{"compound": "Y2TaNbO8", "space_group": "P2", "method": "r2SCAN+rVV10", "effective mass of electrons [m0]": 3.64}
{"compound": "zincblende gallium(III) arsenide", "space_group": "#216", "system": "under +2.25% shear between [110] and [001]", "method": "DFT (LDA)", "total energy per atom referenced to zero strain [meV atom⁻¹]": 2.007, "tangential stress [GPa]": 1.278}
{"compound": "In₃PAsN", "space_group": "#44", "method": "optB88-vdW", "cell volume per atom [Å^3/atom]": 24}
{"compound": "Pb₃Sn₂Se₆", "space_group": "#5", "method": "DFT (r2SCAN)", "crystallographic density Dx [g/cm^3]": 6.643, "average nearest-neighbor distance [Å]": 2.803, "lattice parameter along the a axis [Å]": 7.718, "cell parameter along the b axis [Å]": 12.35, "c [Å]": 7.350, "angle β between the conventional lattice vectors a and c [°]": 108.0}